DFT results

HgB2C8N8 [#164], 2D sheet, thickness 1 layer | MACE-MPA-0+D3(BJ) (machine-learned potential) | cleavage energy Ecl 0.56 J m-2
ordered In0.5Ga0.5Se [#156], neutral Se vacancy (V_Se) (site 4 of 4), 32-site supercell, all Δμ = 0 relative to the elemental phases | PET-OMat-S+D3(BJ) (machine-learned potential) | E_form 2.05 eV
UWB4 [#65], substitutional Sr on the U site (Sr_U), 1/4 substitution | DFT (r2SCAN) | D(E) averaged from about 0.4 eV below to about 0.4 eV above EF 0.406 states/eV per atom | spin polarization ratio near the Fermi energy 37.36 % | maximum site-projected spin moment 1.897 μ_B
Ba4GaGe7 [#187] | DFT (r2SCAN) (remark: doubtful: the cell and its end members may not have kept one structure) | ΔE_mix vs. P6/mmm BaGa2 and P6/mmm BaGe2 -14.34 meV per atom
Ac2SH4 [#166], neutral H vacancy (V_H) (11-fold site), 49-site supercell, all Δμ = 0 relative to the elemental phases | DFT (PBEsol) | E_form 1.18 eV
Ti4Nb4Ir [I4/mmm], (100) surface, 9.6 Å film | DFT (r2SCAN) | specific surface energy 2.01 J m-2
Ca4Mg (001) [#114], film thickness 7.7 Å | hybrid DFT (HSE06) | theoretical energy gap 0.00 eV
HfNb2VN4 [#156], neutral Nb-on-vanadium antisite (Nb_V), 32-atom host supercell | DFT (r2SCAN) | average outward breathing displacement of the defect's nearest neighbours 0.038 Å | displacement d_max of the most displaced host atom 0.041 Å
TaIrRh [#194] | vdW-DF2 (remark: doubtful: it includes the strain energy of another functional's geometry) | formation enthalpy -0.44 eV per atom
Ti5Ru4Zn [#123], neutral Ti vacancy (V_Ti) (site 1 of 3), 40-atom host supercell | HISS | D(E) averaged from about 0.4 eV below to about 0.4 eV above EF 0.267 states/eV per atom
VNi, (110) surface slab, parent-cubic {100} orientation, thickness of about 9 Å, with replacement of the outermost nickel by cobalt | DFT (PBEsol) | D(E) averaged from about 0.2 eV below to about 0.2 eV above EF 1.312 states/eV per atom
ordered LaPt2Ga1.5Al0.5 [#115], neutral Pt-on-Ga antisite (Pt_Ga) (4-fold site), 30-atom host supercell | r2SCAN+rVV10 | D(E) averaged from about 0.4 eV below to about 0.4 eV above EF 0.588 states/eV per atom
KNa2VO4 (100) [#121], film thickness 11.5 Å | hybrid DFT (HSE06) | VBM depth below vacuum 7.05 eV
Zr2Sn3S5Se5 [#156], substitutional I on the Se site (I_Se) (site 5 of 5), 1/15 substitution | PET-OMat-S+D3(BJ) (machine-learned potential) | substitution energy E_sub -0.17 eV
ordered Mg0.4Cd0.6S0.6Te0.4 (11-20) [#160], film thickness 4.3 Å | hybrid DFT (HSE06) | specific surface energy 0.25 J m-2
NaCaVO4 [#63], substitutional Mo on the vanadium site (Mo_V), 1/4 substitution | DFT (PBEsol) | theoretical largest Eg near the Fermi energy 3.562 eV | theoretical energy of the lowest unoccupied state relative to the highest occupied state 0.000 eV
Ti2PdN (11-20) [#166], film thickness 7.3 Å | r2SCAN+D3(BJ) | work function φ 3.48 eV
Fe2CoNi3 [Cmmm], (100) surface, 6.9 Å film | hybrid DFT (HSE06) | theoretical energy gap 0.00 eV
ordered CdS0.4Se0.2Te0.4 [#8], neutral Se-on-S antisite (Se_S) (site 1 of 2), 30-atom host supercell | GW (G0W0 from r2SCAN) | theoretical largest Eg near the Fermi energy 1.157 eV | theoretical energy of the lowest unoccupied state relative to the highest occupied state 1.157 eV
A15 V3Ni, substitutional Bi on the Ni site (Bi_Ni), 1/8 substitution | DFT (r2SCAN) | D(E) averaged from about 0.4 eV below to about 0.4 eV above EF 1.242 states/eV per atom
YMoN3 [#11] | hybrid DFT (HSE06) | theoretical energy gap 2.27 eV
CdHg2SeTe2 [#44] | DFT (r2SCAN) | mean atomic volume 33.3 Å³ per atom
Ca4AuGa3 [#25], substitutional Pt on the Au site (Pt_Au), 1/4 substitution | optB88-vdW (remark: doubtful: it includes the strain energy of another functional's geometry) | substitution energy E_sub -0.45 eV
BaIrP [#64] | DFT (PBEsol) | D(E) averaged from about 0.4 eV below to about 0.4 eV above EF 0.456 states/eV per atom